Simulation summary

Calculations on the (100) face of orthorhombic RhCu5 intermetallic in Cmmm (film 5.5 angstroms in thickness) with HSE06 yield a density of electronic states g(E) within roughly 0.2 eV on either side of the Fermi level of 0.349 states/eV per atom.